transition-state theory on optB88-vdW//r2SCAN+rVV10 (no better than guessing on published processes) gives the initial uptake of MoO2Cl2 after the inhibitor butylphosphonic acid (100 Pa; a layer with a one-molecule gap in each cell wherever it stays) on bare Mo(110) versus hydroxylated monoclinic ZrO2(-111), with 4.5 bridging OH per nm² (precursor pressure of 10 Pa) (remark: r2SCAN+rVV10 missed its lab check on sticking probabilities; first steps on ideal surfaces, not a film's selectivity; this approach missed its lab check on selectivity; uptake on ZrO2 is rough) an orders of magnitude by which uptake on Mo(110) is faster than on ZrO2 at 250 °C of -2.8.